Bi substituting for Ir in Ca5Ir3O12 [P-62m] (1 in 6) was studied in SOGGA (remark: doubtful: it includes the strain energy of another functional's geometry), where its substitution energy E$_{sub}$ equals -0.72 eV.
Ag substituting for Fe (site 3 of 4) in Fe9CoPt2 [P4/mmm] (1 in 18) was studied in DFT-PBEsol, where its substitution energy E$_{sub}$ equals 0.91 eV.
Within DFT-HSE06, the Ge$_{\mathrm{Al}}$ defect (4-fold site) in La$_2$Pd$_4$ZnAl$_3$ [C222, no. 21] (1-in-9 replacement) (remark: doubtful: it relaxed to a cell whose proportions differ from the given one's by over 8%) is found to have a substitution energy E$_{sub}$ of -0.21 eV.
In substituting for Al (site 1 of 5) in ScAl5N6 [P3m1] (1 in 20) was studied in DFT-PBEsol, where its substitution energy E$_{sub}$ equals 3.26 eV.
Within DFT-r2SCAN, Ni substituting for Sn in LiNbO3-type ZnSnO3 [R3c] (1 in 8) is found to have a substitution energy E$_{sub}$ of 4.07 eV.
The Pb$_{\mathrm{Ag}}$ defect in CaYAgCu [F$\bar{4}$3m, no. 216] (1-in-8 replacement) was studied in r²SCAN+rVV10+SOC (remark: doubtful), where its substitution energy E$_{sub}$ equals -1.01 eV.
A vanadium dopant on a Rh site in L12 TaRh$_3$ [Pm$\bar{3}$m, no. 221] (1-in-24 replacement) was studied in DFT-r2SCAN, where its substitution energy E$_{sub}$ equals 0.56 eV.
Ge substituting for Al (site 4 of 4) in In2Al4N3P3 [P3m1] (1 in 12) was studied in mBEEF (remark: doubtful: it includes the strain energy of another functional's geometry), where its substitution energy E$_{sub}$ equals 1.79 eV.
The Pt$_{\mathrm{Ni}}$ defect in VNi$_3$Se$_4$ [P$\bar{4}$3m, no. 215] (1-in-12 replacement) was studied in MACE-MPA-0 (machine-learned potential), where its substitution energy E$_{sub}$ equals 0.32 eV.
The Na$_{\mathrm{Ba}}$ defect in BaCoSO [P2$_1$/m, no. 11] (1-in-8 replacement) was studied in DFT-r2SCAN, where its substitution energy E$_{sub}$ equals 3.01 eV.
The Zn$_{\mathrm{Cu}}$ defect in AgCuHgGeS$_4$ [I$\bar{4}$, no. 82] (1-in-4 replacement) was studied in DFT-HSE06 (remark: doubtful: it includes the strain energy of another functional's geometry), where its substitution energy E$_{sub}$ equals 0.19 eV.
Within DFT-PBEsol, the Ag$_{\mathrm{Ge}}$ defect in chalcopyrite ZnGeAs$_2$ (1-in-8 replacement) is found to have a substitution energy E$_{sub}$ of 1.72 eV.